{"formula": "Er2SmCs3S6", "sg": "No. 12", "xc": "r2SCAN+rVV10", "enthalpy of formation [eV atom⁻¹]": -2.17}
{"formula": "Li4Ni3FeP4O16", "sg": "No. 6", "xc": "r2SCAN+U", "hull distance [meV atom⁻¹]": 2, "crystal density [g/cm³]": 3.81}
{"formula": "Pu3CrLi4S8", "sg": "No. 166", "xc": "DFT (r2SCAN)", "in-plane (ab) electron effective mass [m0]": 1.5, "electron effective mass along c [m0]": 2.1}
{"formula": "BiKP2S6", "sg": "No. 4", "xc": "r2SCAN shifted to the HSE06 gap+SOC", "computed E_onset − Eg [eV]": 0.16, "photon energy at which the direct absorption coefficient reaches 10 μm⁻¹ [eV]": 2.74, "α at 589 nm (direct transitions only) [per μm]": 0.00, "limiting efficiency of a 0.5-micrometre-thick solar cell based on the direct absorption spectrum [%]": 10.8}
{"formula": "NbTi3Sb", "sg": "No. 2", "xc": "DFT (r2SCAN)", "average atomic basin volume of titanium from Bader analysis [Å^3]": 13.9, "average atomic basin volume of niobium from Bader analysis [Å^3]": 21.0, "average atomic basin volume of antimony from Bader analysis [Å^3]": 27.5}
{"formula": "Al3Mo4V2C3", "sg": "No. 15", "xc": "DFT (r2SCAN)", "cell volume per atom [Å^3/atom]": 12.8}
{"formula": "Ni2Pd2SnSi", "sg": "P4mm", "xc": "hybrid DFT (HSE06)", "computed Eg [eV]": 0.00}
{"formula": "ordered In0.125Ga0.875As", "sg": "No. 216", "xc": "DFT (r2SCAN)", "principal EFG component Vzz at the In site [×10²¹ V/m²]": 0.00}